First-principles data

Crystal; Method; Remark; Result
indium arsenide–In₀.₆₂₅Al₀.₁₂₅Ga₀.₂₅As₀.₆₂₅P₀.₃₇₅ heterointerface (substrate: InP(001)); HSE06 + SOC; -; "barrier height for electrons going from InAs to In₀.₆₂₅Al₀.₁₂₅Ga₀.₂₅As₀.₆₂₅P₀.₃₇₅ 0.412 eV; barrier height for holes going from InAs to In₀.₆₂₅Al₀.₁₂₅Ga₀.₂₅As₀.₆₂₅P₀.₃₇₅ 0.337 eV; computed Eg(InAs) 0.319 eV; computed Eg(In₀.₆₂₅Al₀.₁₂₅Ga₀.₂₅As₀.₆₂₅P₀.₃₇₅) 1.07 eV"
γ-Sr₂GeSe₄(100)/orthorhombic platinum dioxide (010) junction; r²SCAN+rVV10; -; "interfacial work of separation 1.36 J/m²; minimum interfacial distance 1.88 Å; interfacial dipole -2.46 eV"
Pm-3m TaIr3(110) on Pnma GdScO3(100); r²SCAN+rVV10; -; "minimum interfacial distance 1.94 Å; interfacial dipole 0.698 eV"
InGaP (50% In)–In₀.₆₈₇₅Al₀.₃₁₂₅As₀.₄₃₇₅P₀.₅₆₂₅ heterointerface (substrate: GaAs(001)); HSE06 + SOC; -; "barrier height for electrons going from In₀.₅Ga₀.₅P to In₀.₆₈₇₅Al₀.₃₁₂₅As₀.₄₃₇₅P₀.₅₆₂₅ -0.0808 eV; barrier height for holes going from In₀.₅Ga₀.₅P to In₀.₆₈₇₅Al₀.₃₁₂₅As₀.₄₃₇₅P₀.₅₆₂₅ -0.230 eV; computed Eg(In₀.₅Ga₀.₅P) 1.94 eV; computed Eg(In₀.₆₈₇₅Al₀.₃₁₂₅As₀.₄₃₇₅P₀.₅₆₂₅) 1.63 eV"
hexagonal tungsten diselenide (0001)/tetragonal barium titanate (100) heterostructure, coincidence cell 2; r²SCAN+rVV10 with HSE06 band edges; -; "barrier height for holes going from WSe₂ to BaTiO₃ 2.20 eV; barrier height for electrons going from BaTiO₃ to WSe₂ 0.332 eV"
fcc platinum(111)/hcp thallium(0001) junction, coincidence cell 3; r²SCAN+rVV10; -; "interfacial work of separation 2.45 J/m²; minimum interfacial distance 2.73 Å; work function of Pt minus that of Tl 2.15 eV"
monoclinic AlGa₃N₄(010) [wurtzite (11-20)]/rhombohedral praseodymium aluminate (01-12) junction; r²SCAN+rVV10; -; minimum interfacial distance 1.78 Å
Re₃Lu on an amorphous hafnium oxide substrate; r2SCAN; a learned potential made the glass; "work function of the metal surface exposed by separating the interface 3.06 eV; work per unit area to separate the interface without relaxation 3.28 J/m²"
cubic scandium nitride (100)/cubic carbon(100) heterostructure; r²SCAN+rVV10 with HSE06 band edges; -; "barrier height for holes going from ScN to C 0.385 eV; barrier height for electrons going from C to ScN -4.00 eV"
Cmcm LaRh(010) on F-43m ErAuSn(110); r²SCAN+rVV10; this method failed a lab check: work of separation; interfacial work of separation 1.78 J/m²
P63/mmc La(0001) on P63/m Nb3S4(10-10); r²SCAN+rVV10; -; "interfacial work of separation 2.46 J/m²; minimum interfacial distance 2.76 Å; work function of La minus that of Nb₃S₄ -0.277 eV"
hexagonal molybdenum monocarbide (10-10)/tetragonal RbAgO(110) interface; r²SCAN+rVV10 with HSE06 band edges; this method failed a lab check: a barrier's change between two metals on one substrate; "n-SBH 1.69 eV; p-SBH 1.19 eV"
hexagonal hafnium(0001)/wurtz-stannite AgCd₂GaS₄(110) interface; r²SCAN+rVV10 with HSE06 band edges; this method failed a lab check: a barrier's change between two metals on one substrate; "n-SBH 0.155 eV; p-SBH 2.07 eV"
Fm-3m HoN(100) on Pmc21 AlInN2(010) [wurtzite (10-10)]; r²SCAN+rVV10 with HSE06 band edges; 4f levels left out; "barrier height for holes going from HoN to AlInN₂ 1.23 eV; barrier height for electrons going from AlInN₂ to HoN -0.452 eV"
monoclinic CuAl(001)/marcasite-type copper diselenide (010) junction; r²SCAN+rVV10; -; "interfacial work of separation 1.60 J/m²; minimum interfacial distance 2.38 Å; work function of CuAl minus that of CuSe₂ -1.14 eV"
orthorhombic Nb₂B₃(010)/rhombohedral RbHoS₂(11-20) interface; r²SCAN+rVV10 with HSE06 band edges; "this method failed a lab check: a barrier's change between two metals on one substrate; 4f levels left out"; "n-SBH 0.556 eV; p-SBH 2.60 eV"